Calculated properties

Formula, Symmetry, Case, Theory, Result
Ca2Ag5Zn5 intermetallic, Pmmm, "yttrium on the calcium site (YCa) (next to 10 Ag and 8 Zn), site fraction 1/4", MACE-MPA-0 (machine-learned potential), energy of substitution 0.02 eV
SrO2 (strontium peroxide), Pnma, -, PBEsol, strong-absorption onset (α = 10 μm⁻¹) 5.456 eV; R(589 nm) 8.275 %; refractive index n (λ = 589 nm) 1.808; k (589 nm) 0.000; refractive index n (λ = 193 nm) 2.138; k (193 nm) 0.256